First-principles data

La2N3 [P-3m1] by r²SCAN => enthalpy of formation -0.46 eV atom⁻¹
silver thioaluminate [P3m1, no. 156] by r²SCAN => enthalpy of formation -0.86 eV atom⁻¹
Na3LuCl6 [R-3, no. 148] by r²SCAN => enthalpy of formation -2.29 eV atom⁻¹
Sc3In2Ga2N7 [R3m, no. 160] by HSE => enthalpy of formation -0.83 eV atom⁻¹
MoAlO2 [R-3m, no. 166] by GGA-PBEsol => enthalpy of formation -1.66 eV atom⁻¹
Y4Sn3Si5 [C2] by r2SCAN+SOC (remark: doubtful: it includes the strain energy of another functional's geometry) => enthalpy of formation -0.43 eV atom⁻¹
In3Al2N2Sb3 [R3m, no. 160] by r²SCAN => enthalpy of formation 0.01 eV atom⁻¹
Rh4Sb4SeS3 [R3, no. 146] by SevenNet-0 (machine-learned potential) => enthalpy of formation -0.55 eV atom⁻¹
GdLu5N6 [C2/m, no. 12] by GGA-PBEsol => enthalpy of formation -1.89 eV atom⁻¹
La3In4Ge2 [C2/m, no. 12] by GGA-PBEsol => enthalpy of formation -0.59 eV atom⁻¹
SrAg2SeTe [P3m1, no. 156] by rev-vdW-DF2 => enthalpy of formation -0.79 eV atom⁻¹
La2CuN3 [Immm] by SevenNet-0 (machine-learned potential) => enthalpy of formation -0.81 eV atom⁻¹
Ti3HfSSe7 [Cm, no. 8] by MACE-MPA-0 (machine-learned potential) (remark: doubtful: it includes the strain energy of another functional's geometry) => enthalpy of formation -1.20 eV atom⁻¹
Hf2Zr2S5Te3 [Pm, no. 6] by rev-vdW-DF2 => enthalpy of formation -1.39 eV atom⁻¹
Sb4Se3 [R-3m, no. 166] by r2SCAN+D3(BJ) => enthalpy of formation -0.19 eV atom⁻¹
Pb2CdZnSe4 [Pm, no. 6] by SCAN+rVV10 (remark: doubtful: it includes the strain energy of another functional's geometry) => enthalpy of formation -0.51 eV atom⁻¹
Mo3ZrS7Te [Pm] by rev-vdW-DF2 => enthalpy of formation -0.99 eV atom⁻¹
VAsSiO [Pmma] by r²SCAN (remark: doubtful: it includes the strain energy of another functional's geometry) => enthalpy of formation -0.75 eV atom⁻¹
TiTe3 [P21/m] by PET-OMat-S (machine-learned potential) (remark: doubtful: it includes the strain energy of another functional's geometry) => enthalpy of formation -0.49 eV atom⁻¹
SrCa3Au4 [P3m1, no. 156] by HSE => enthalpy of formation -0.53 eV atom⁻¹
ZrAuF6 [Fm-3m, no. 225] by SOGGA => enthalpy of formation -2.46 eV atom⁻¹
U3Fe2NiAl3 [P-62m, no. 189] by MACE-MPA-0 (machine-learned potential) => enthalpy of formation -0.25 eV atom⁻¹
W8Pt [I4/mmm] by PET-MAD-S 1.6 (machine-learned potential) => enthalpy of formation 0.02 eV atom⁻¹
Ce2GeCl2 [P-3m1] by rev-vdW-DF2 => enthalpy of formation -1.60 eV atom⁻¹